First-principles data

- rutile-type ZrO2 in P42/mnm, 6 GPa: HSE06+BSE binding energy of the lowest direct exciton 0.390 eV, refractive index at 589 nm with excitons 2.268 [measured: ZrO2 (phase not stated) at ambient pressure: refractive index = 2.13]
- PtNiSi2 in Pmc21: HSE calculated band gap 0.00 eV
- ordered Ba0.25Sr0.75Te in Pm-3m: MACE-MPA-0 (machine-learned potential) formation energy -1.76 eV per atom
- ordered MnGeS0.5Te1.5 in R3m: HSE (remark: not the ground state) largest spin moment on one atom 4.667 μB
- Ag2ZnCl4 in I-42m: r²SCAN hole mass (harmonic mean over directions) 1.374 m_e, shear modulus (Hill average) 1.78 GPa, Young's modulus (Hill average) 5.09 GPa, elastic constant C11 13.63 GPa, elastic constant C12 10.89 GPa
- VW in Cmmm: r²SCAN resistivity at 300 K 8.9 μΩ cm
- HfTaGe in Fmmm: HSE calculated band gap 0.00 eV
- HfSnS2Se2 in Cm: HISS calculated smallest direct gap 1.484 eV